Simulation summary

Crystal; Space group; System; Functional; Remark; E_surf [J/m^2]
V5C2; C2/c; (30-1) surface; r²SCAN; -; 3.0
PdZr15O32; P1; (111) surface; r²SCAN; -; 1.4
stannite Cu₂CdSnS₄; I4̄2m; (001) face; r²SCAN; -; 0.3
orthorhombic ZnInGeAs₃; C222₁; (150) face; r²SCAN; -; 0.7
HoPdSn; Pnma; (010) surface; r²SCAN; -; 1.2
cubic Ca₃AuN; Pm3̄m; (221) face; r2SCAN+rVV10; -; 1.0
Ta11Pt4; P42/mnm; (310) surface; r²SCAN; -; 2.8
orthorhombic BaLu₂O₄; Pnma; (001) face; r²SCAN; -; 1.0
monoclinic Bi₂GaO₅; Cc; (111) face; r²SCAN; -; 0.7
cubic Ni₂VAl; Fm3̄m; (111) face, spin-unpolarized; r²SCAN; -; 2.3
hexagonal Li₂BaPt₃; P6/mmm; (101̄0) face; r²SCAN; -; 1.0
cubic Ni₆GeO₈; Fm3̄m; (100) face; r2SCAN+U; -; 1.1
trigonal SrGaGeH; P3m1; (011̄1) face; r2SCAN+rVV10; may be polar; 1.1
B20 CoSi; -; (210) face, spin-unpolarized; r²SCAN; -; 2.2
monoclinic WO₃; P2₁/c; (102) face; r²SCAN; -; 0.5
monoclinic Ir₄Al₁₃; C2/m; (100) face; r²SCAN; perhaps lowered by a distortion; 1.3